Computed values

GGA-PBE gives lutetium nickel iron oxide (LuNiFeO4) (space group R3m, rhombohedral) ((0001) in-plane biaxial strain of +1.2%) a strain component in the direction normal to (0001) of -1.254 %.
PBE+D3(BJ) gives 1T-PtSe2 (space group P-3m1) a D(E) averaged from about 0.2 eV below to about 0.2 eV above EF of 0.245 states/eV per atom, a Hill shear modulus of 43.76 GPa, an E_VRH of 108.7 GPa, an elastic stiffness constant C11 of 192.4 GPa, an elastic stiffness constant C12 of 61.77 GPa and an elastic stiffness constant C13 of 42.91 GPa.
LAK gives titanium oxide (TiO2) (space group P42/nmc, tetragonal) a formation energy of -3.3 eV atom⁻¹. When TiO2 (phase not stated) is measured, the formation enthalpy is -944.7 kJ/mol (298 K).
r²SCAN predicts that zinc-blende GaP (space group F-43m) (-2% uniaxial strain along [110]) has an average electron effective mass of 0.31 mₑ. Experiment gives GaP (F-43m) an electron mass of 0.25 m_e (n-type, cyclotron mass, B along [100], pulsed-field cyclotron resonance).
GGA-PBEsol predicts that rhombohedral LaAlO3 (remark: without LO-TO splitting) has a top zone-centre optical mode of 755 1/cm.
GGA-PBEsol predicts that intermetallic WNb6 (space group Fmmm, orthorhombic) (uniaxial [100] strain of -2.4%) has a longest W–neighbour distance in the first coordination sphere of 2.793 Å and an average transverse strain of 0.902 %.
HSE06@PBE gives an atomically thin sheet of GeS a theoretical band gap Eg of 1.7 eV.
GGA-PBEsol gives indium gallium nitride (In2GaN3) (space group P3m1, trigonal) ((0001) in-plane biaxial strain of -4.5%) a strain energy of 53.91 meV/atom and a ⟨σ∥⟩ (tension positive) of -14.28 GPa.